DFT results

crystal, symmetry, system, method, remark, result
iron tellurate, P4₂/mnm, "selenium on the tellurium site (Se_Te), 1 in 4", PBE+U, not the ground state, average DOS within approximately ±0.4 eV of the Fermi level 0.140 states/eV per atom; spin polarisation near the Fermi level 52.08 %; net spin magnetisation per cell 38.34 μB; largest on-site spin moment 4.168 μB
MoNbSe₃Te, P3m1, under +0.8% of biaxial strain in the (0001) plane (on the ordered crystal's own axes), LDA, doubtful, average DOS within approximately ±0.4 eV of the Fermi level 0.473 states/eV per atom
LaB6, Pm-3m, -, PBE, -, average DOS within approximately ±0.4 eV of the Fermi level 0.118 states/eV per atom
Cu₄Si₂Zr₃, P31m, "arsenic on the silicon site (As_Si), 1 in 6", LDA, -, average DOS within approximately ±0.4 eV of the Fermi level 0.419 states/eV per atom
GeSb2Te4, R-3m, "Sn substituting for Ge, 1 in 4", LDA, -, average DOS within approximately ±0.4 eV of the Fermi level 0.463 states/eV per atom
Ba₂KNb₃O₉, P-3m1, "neutral niobium vacancy (V_Nb) (site 1 of 2), 30-atom cell", PBEsol, doubtful, average DOS within approximately ±0.4 eV of the Fermi level 0.209 states/eV per atom
sulphur, Pm-3m, -, PW91, -, average DOS within approximately ±0.4 eV of the Fermi level 0.443 states/eV per atom
Cu₂GaSr, R-3m, -, vdW-DF-cx, -, average DOS within approximately ±0.4 eV of the Fermi level 0.455 states/eV per atom
1T-platinum diselenide, -, "neutral hydrogen interstitial defect (Hᵢ), under +1.5% of biaxial strain in the (0001) plane, 27-atom cell", PBE+D3(BJ), -, average DOS within approximately ±0.4 eV of the Fermi level 0.278 states/eV per atom
Ag₂Au₃Pt₅, P1, -, r²SCAN, doubtful, average DOS within approximately ±0.4 eV of the Fermi level 0.654 states/eV per atom
C₂Ni₆ScTe₂, Pm, -, PBEsol, -, average DOS within approximately ±0.4 eV of the Fermi level 0.558 states/eV per atom
ZrRuP, P31m, -, PBEsol, -, average DOS within approximately ±0.4 eV of the Fermi level 0.515 states/eV per atom